DFT results

Ba7SrCaSi12O15C6N20 (P1) by PBE0 -> E_f -1.8 eV atom⁻¹
HfOS (P213) by r²SCAN+rVV10 -> E_f -2.9 eV atom⁻¹